We ran r²SCAN on the Ga₅CuPd₆ (001) surface (P2/m) (6.1 Å film) and found that its workfunction is 4.67 eV.